{"formula": "monoclinic hafnium dioxide", "sg": "P2_1/c", "case": "In(Hf)-N(O) complex, charge +3, spin 1/2, on the O site with 3 Hf at a mean 2.08 Å, about C1 symmetry, nucleus: Hf with 7 O at 2.03 to 2.31 Å, 3.1 Å from the atom with the most spin", "xc": "PBEsol on HSE06 geometries", "atomic spin population (Voronoi partitioning) [electrons]": 0.012}